ωB97M-V//ωB97X-D3(BJ) predicts that the gas-phase ion-pair formation e⁻ + PH2(hmds) → PH2⁻ + hmds⁺ (rearranged) + e⁻ (hmds: bis(trimethylsilyl)amido) (remark: not checked against measurements) has a thermodynamic energy threshold E_thr at 0 K of 7.77 eV.
CCSD(T)//ωB97X-D3(BJ) gives the gas-phase dissociative ionization e⁻ + BCl2(dmae) → BCl(dmae) + Cl⁺ + 2 e⁻ (dmae: 2-dimethylaminoethoxo) (remark: not checked against measurements) a thermodynamic energy threshold E_thr at 0 K of 18.05 eV.